Computed values

In-Ga-Zn oxide (amorphous, 1:1:4 metal atomic ratio), O atom (bonded to 1 In and 3 Zn; 3.39 Å from the defect) at an O vacancy with one H 3.4 Å away (charge -1; as H on metal; the missing O was bonded to 1 Ga and 2 Zn; the metals nearest to the vacant site are Zn at 1.6 Å, Zn at 1.7 Å, Zn at 2.1 Å, Zn at 2.2 Å and Zn at 3.3 Å) / r²SCAN (remark: not checked against measurements; a learned potential made the glass; it may ionize in a larger cell; metals trap two of the electrons, and in HSE06 such forms are almost never as stable as charge +1; includes a lasting rearrangement of the glass; without the cell's charged background, about 0.2 eV higher per unit of positive charge; with the core hole its sign may differ) / ΔE$_{B}$(O 1s, initial state) with respect to the pristine-film O average -0.02 eV / initial-state chemical shift of the O 1s XPS binding energy from the same atom's defect-free value -0.13 eV
bixbyite In$_{2}$O$_{3}$, N$_{\mathrm{O}}$, net magnetization 1 μB (q = 0), 0 μB (q = -1) / HISS + one-dimensional multiphonon theory with HSE06 coupling (remark: the host also self-traps holes; other routes probably dominate; such values missed their lab check badly, and real capture can be far faster) / direct multiphonon hole capture cross-section at 300 K, charge state -1 4.4e-20 cm²
Al(N(CH3)2)2(acac) adsorbed on Al/Ru-terminated RuAl(110), acac: acetylacetonate / detailed balance with unit sticking on rev-vdW-DF2 (remark: this method missed its lab check on binding energies) / lg(k$_{des}$/s⁻¹) at T = 200 °C -8.7 / lg(k$_{des}$/s⁻¹) at T = 300 °C -3.2 / lg(k$_{des}$/s⁻¹) at T = 400 °C 0.6
In-Ga-Zn oxide (amorphous, 2:1:3 metal atomic ratio), Zn atom (neighbours O at 1.88, 1.93 and 2.03 Å; H at 1.66 Å; nearest metal Zn at 2.66 Å; 1.66 Å from the defect) at interstitial H (charge -1; as H on metal; nearest metals Zn at 1.7 Å, Zn at 1.8 Å, Zn at 1.9 Å, Ga at 3.5 Å and In at 3.5 Å) / LAK on r²SCAN geometries (remark: such values missed their lab check; a learned potential made the glass; usually not the lowest form at this charge; includes a lasting rearrangement of the glass) / ⁶⁷Zn quadrupole coupling C_Q (eQV_zz/h) -17.9 MHz / EFG tensor asymmetry 0.42
amorphous HfO2 on amorphous InGa3Zn2O8, O atom (bonded to 3 Hf at 2.01 to 2.17 Å; 3.9 Å from the defect's centre; 3.0 Å into the amorphous HfO2 from the interface) at an O vacancy with added 2 F (charge 0; 0.3 Å into the amorphous HfO2 from the interface) in a stack / HSE06 ΔSCF (remark: atoms' shifts narrowly missed their lab check; one small model of the interface) / core-level shift (CLS) of O 1s from its mean binding energy inside the pristine (defect-free) amorphous HfO$_{2}$ -0.14 eV
ZnGaInO$_{4}$ (#10), Si$_{\mathrm{Ga}}$–N$_{\mathrm{O}}$ complex, cation-ordered structure, O site coordinated by 2 Ga + 2 Zn, average distance 2.03 Å, total magnetic moment 0 μB for q = +2 and 1 μB for q = +1, metastable configuration for q = +2 / DD-r²SCAN (remark: a lower electronic state was found; one vibration describes it poorly; such values missed their lab check) / Huang–Rhys factor on the q = +2 potential energy surface, starting from the q = +1 structure 29 / 1D effective phonon energy ħΩ, charge +2, +2/+1 CCD 44 meV / 1D effective phonon energy ħΩ, charge +1, +2/+1 CCD 32 meV
4H-SiC (#186), H$_{\mathrm{i}}$–Mg$_{\mathrm{Si}}$ complex, cubic-like Si lattice site (k), N↑ − N↓ = 2 at charge +1 and 1 at charge 0 (moments in μB), local-minimum but not lowest-energy structure at charge +1 / HSE (remark: such energies were too low in their lab check) / photon energy of vertical emission on electron capture at charge +1, if radiative 2.62 eV / vertical photoionisation energy for hole release from charge state +1 0.52 eV
outward sulfur transport at the (110)-oriented niobium surface, 1.6 S atoms/nm², from the lowest-energy site at a depth of 2.15–4.3 Å to the lowest-energy site within 2.15 Å below the surface / rev-vdW-DF2 + harmonic transition-state theory (remark: not checked against measurements) / common logarithm of the first-order rate constant (s⁻¹) at 200 °C -4.6 / common logarithm of the first-order rate constant (s⁻¹) at 300 °C -1.5 / common logarithm of the first-order rate constant (s⁻¹) at 400 °C 0.7
reaction HCOOH* → HCOO* + H* on Ru(10$\bar{1}$5) precovered with 1.2 DMBD per nm², 1.69 nm² cell, dmbd: 2,3-dimethylbutadiene / harmonic transition-state theory on r²SCAN+rVV10//rev-vdW-DF2 (remark: the same calculation in rev-vdW-DF2 missed its lab check on clean surfaces' barriers) / log10 of the backward rate constant in site⁻¹ s⁻¹ at 300 °C and unit coverages -2.6
the aqueous equilibrium [Ge(OH)5]⁻ + C6H6O ⇌ [Ge(C6H5O)(OH)4]⁻ + H2O, ligand, in any protonation state: phenolate / LC-ωPBE-D3(BJ)/SMD//B3LYP-D4 with no outer waters (remark: not checked against measurements, and ωB97M-V/SMD's mean absolute error on binding constants is 9.3 log units) / logarithmic equilibrium constant log K at 25 °C 0.1
thermal ALD of CuAl2 on Al/Cu-terminated θ-CuAl2(101) from [Cu(Me-amd)]2, then Al(C2H5)3, doses: 10 Pa for 2 s then 100 Pa for 10 s, with 5 s purges, Me-amd: N,N'-dimethylacetamidinate / a mean-field microkinetic model on r²SCAN+rVV10//rev-vdW-DF2 (worse than guessing on published processes) (remark: this model missed its lab check; growth from the precursor alone may be false; the precursor already loosens a ligand as it lands; the model has no sink for the precursor's carbon, so any that stays limits growth; saturation is unsure, as dense layers rebuild the surface; growth, off the film's composition, with solid C favoured; the co-reactant alone keeps depositing its own metal) / net Al gain per ALD cycle at a substrate temperature of 400 °C 1.4 atoms/nm² / net Cu gain per ALD cycle at a substrate temperature of 400 °C 3.1 atoms/nm²
pristine W(110), C atom (bonded to H, 2 C and Mg; one of 2 alike) of intact adsorbed MgCp2, areal coverage of 0.88 per square nanometer / RPBE ΔSCF on r²SCAN+rVV10 geometries (remark: its lab check passed, but had no case like this; partly dissociated, with a bond stretched by over 18%) / binding energy of the C 1s photoemission line (zero at the Fermi level, calibrated using one measured line) 284.28 eV
wurtzite AlN (#186), Os$_{\mathrm{Al}}$, charge +2, spin 1/2, about Cs symmetry, nucleus: Os with 4 N at 1.87 to 2.01 Å, part of the defect and with the most spin / HSE (remark: transition-metal guests' couplings missed their lab check; much of the isotropic part may be the PAW potential's error; the PAW potential made test molecules' isotropic parts too large; the orbital term is left out, and may be large; the isotropic part lacks core polarization; in a test radical the isotropic part was over 25% off the all-electron value) / ¹⁸⁹Os isotropic hyperfine coupling constant -242 MHz
hydroxylated α-cristobalite SiO$_{2}$(101) with 4.9 single silanols per nm², reaction O-SbBr2* + H2O → O-SbBr(OH)* + HBr (co-reactant's ligand exchange; following O-H* + SbBr3 → O-SbBr2* + HBr; the grafted Sb is bonded to one O of the surface), surface supercell of 1.63 nm² / transition-state theory on HSE06-D3(BJ)//r²SCAN+rVV10 (remark: r2SCAN+rVV10 missed its lab check on barriers; a barrierless path may exist; a lower path may exist; the products lie above the transition state) / decadic logarithm of the rate per available site in 1/s, from the gas phase over the barrier, at 1 Torr and 100 °C -1.9 / decadic logarithm of the rate per available site in 1/s, from the gas phase over the barrier, at 1 Torr and 200 °C -1.3 / decadic logarithm of the rate per available site in 1/s, from the gas phase over the barrier, at 1 Torr and 300 °C -0.9 / decadic logarithm of the rate per available site in 1/s, from the gas phase over the barrier, at 1 Torr and 400 °C -0.6 / log10[k(100 °C)/s⁻¹], starting from the adsorbed state 0.7 / log10[k(200 °C)/s⁻¹], starting from the adsorbed state 3.0
antipolar Pbca-Hf$_{0.5}$Zr$_{0.5}$O$_{2}$ with 6.25% of the host cations replaced by magnesium and 3.12% of the oxygen sites left vacant to compensate, on a (001) polar-phase template at +2% epitaxial strain, in its own energetically favored orientation, one Hf$_{15}$Zr$_{15}$Mg$_{2}$O$_{62}$ quasirandom configuration / r²SCAN+rVV10 / mean Bader net atomic charge on magnesium 1.77 e / mean Bader net atomic charge on hafnium 2.73 e / mean Bader net atomic charge on zirconium 2.68 e / mean Bader net atomic charge on oxygen -1.36 e
reaction Ir(EtCp)(chd)* → Ir(cyclo[C(CHCH3)CHCHCHCH])(chd)* + H* on Ir(211) precovered with 1.6 (EtCp) per nm², 1.82 nm² cell, chd: 1,3-cyclohexadiene / r²SCAN+rVV10//rev-vdW-DF2 (remark: the same calculation in rev-vdW-DF2 missed its lab check on clean surfaces' barriers) / transition-state energy relative to the gas-phase reactant -2.91 eV
interstitial O near the interfaces of the Si(001)/SiO$_{2}$/HfO$_{2}$ stack, 0.9 Å into the amorphous HfO2 from interface 2, the first interface of SiO2 with HfO2, bonded to 1 Hf + 1 O + 1 Si at charge 0, bonded to 1 Hf + 2 Si at charge -2 / TASK (remark: one site in one model; shallow levels aren't counted; includes a wider rearrangement of the stack; the defect moves or rebonds away from this site; its depth differs with its charge) / stable defect charge state q from VBM to CBM of Si -2 e
m-ZrO$_{2}$, Si$_{\mathrm{Zr}}$–Hf$_{\mathrm{Zr}}$ complex, charge -1, spin 1/2, about C1 symmetry, nucleus: Si with 3 O at 1.66 to 1.69 Å, part of the defect and with the most spin / DD-PBE0 on HSE06 geometries / Voronoi atomic spin population ρ 0.609 electrons
clean GaN(10$\bar{1}$0), surface N atom (bonded to 3 Ga, and to C of the adsorbate; 0.3 Å below the adsorbate-free surface's top heavy atom) beside intact adsorbed CO2, areal coverage of 1.01 per square nanometer / r²SCAN ΔSCF on r²SCAN+rVV10 geometries (remark: its lab check passed, but had no case like this) / N 1s core-level binding energy (CLBE, from the surface's pre-adsorption vacuum level, aligned to one measured peak) 402.70 eV / XPS chemical shift of N 1s from the substrate component 0.91 eV / N 1s initial-state shift vs. the substrate line 0.17 eV / final-state contribution to the N 1s core-level shift relative to the substrate peak 0.74 eV
ZrHfO$_{4}$ (#7), H$_{\mathrm{i}}$–Y$_{\mathrm{Hf}}$ complex, polar orthorhombic phase, Hf and Zr in alternate (001) planes, charge -1, spin 1/2, about C1 symmetry, nucleus: Y with 7 O at 2.16 to 2.38 Å and 1 H at 2.41 Å, part of the defect, 3.39 Å from the atom with the most spin / DD-PBE0 on HSE06 geometries (remark: hardly checked against measurements for such a metal; this charge is never the stable one; the isotropic part lacks core polarization) / ⁸⁹Y isotropic hyperfine coupling constant 1.62 MHz / Y-89 axial HFCC b (A∥ = a$_{iso}$ + 2b) -0.59 MHz
arsenic dangling bond backed by two Ga atoms and one As atom, near an Al$_{2}$O$_{3}$/GaAs(001) (As-terminated) interface, 1.6 Å into the GaAs from interface 2, the lower As-terminated (001) face of GaAs against Al2O3, total charge 0, reaction: As-H + H2O → As-OH + H2 / r²SCAN (remark: one path at one site in one model; a route with other bond changes is lower; an end point may not be fully relaxed; more than one step, with one saddle converged; a lower spin state wasn't relaxed; not checked against measurements) / energy at the top of the reaction barrier, taking the isolated uncharged passivated site plus H$_{2}$O in vacuum as zero 1.83 eV
(2×1)-reconstructed Ge(100) surface with each dimer atom capped by a single H, etch step (*Ge)2(*GeH)Ge(OCH3) + HCl(g) → (*Ge)2GeCl(OCH3) + *GeH2 (HCl breaking the Ge-Ge dimer bond), in-plane cell area of 1.28 nm² / transition-state theory on RPBE//r²SCAN+rVV10 (remark: r2SCAN+rVV10 missed its lab check on barriers) / log base 10 of the number of barrier crossings per second per open site from the gas at 25 °C and 1 Torr -19.8 / log base 10 of the number of barrier crossings per second per open site from the gas at 250 °C and 1 Torr -10.0 / log base 10 of the number of barrier crossings per second per open site from the gas at 600 °C and 1 Torr -4.6
substitutional gallium on an copper site in a-Cu$_{50}$Zr$_{50}$, averaged over sites / r²SCAN (remark: not checked against measurements; a learned potential made the glass; some hops end in hardly any well; only 1 site gave a value; sites were chosen for an easy hop of the host's atom) / vacancy exchange barrier with a neighboring Cu vacancy 0.29 eV
SrO-terminated (001) face of tetragonal SrTiO$_{3}$, bare to begin with, after each of 2.5 O per nm² is replaced by 2 F, reaction O(surface) + 2 HF(g) → 2 F(surface) + H2O(g), cell area 1.21 nm² / r²SCAN+rVV10 (remark: not checked against measurements) / cumulative average reaction energy up to this coverage, starting from zero -2.64 eV / mean energy change of the reaction on going from 0.8 nm⁻² to this coverage -2.59 eV